Simulation summary

Formula, Symmetry, System, Theory, Result, lab value
Bi2Sb2SeTe5, C2/m, "Mn_Bi, 1 in 6", r²SCAN+D3(BJ), lattice parameter a 7.372 Å; b-axis length 4.252 Å; unit-cell edge length c 20.54 Å; mean distance between the dopant and its 6 nearest neighbours 2.816 Å; change in cell volume per atom -2.812 %, -
HgCdTe2, P3m1, -, HSE06, theoretical energy gap 0.56 eV, -
Hf2Zr2SnS10, C2/m, "sheet, 2 layers", HISS, theoretical minimum direct energy gap 2.624 eV, -
Pu4SeS3, Pm-3m, "neutral Pu vacancy (next to 6 S), 32-atom cell, from the pure elements", MACE-MPA-0 (machine-learned potential), defect formation energy 2.25 eV, -
Hg5ZnSeTe5, P1, "Sb substituting for Te (site 4 of 5), 1 in 15", HSE06, theoretical energy of the lowest unoccupied state relative to the highest occupied state 0.000 eV, -
PbTe3, P4/nmm, "(100) surface, 13.4 Å film", r2SCAN, theoretical energy gap 0.00 eV, -
Y3Sc5N8, C2/m, "neutral Cu interstitial, 32-atom cell", r2SCAN, max. displacement of host atoms 0.439 Å, -
SrCO3, P21/m, -, PBEsol, wavenumber of the lowest-lying optical phonon at the Brillouin zone centre (negative if imaginary) 79.25 cm-1; mean high-frequency relative permittivity 2.795; long-wavelength index of refraction (isotropic average) 1.672, SrCO3 (Pnma): refractive index 1.61 (at 589 nm)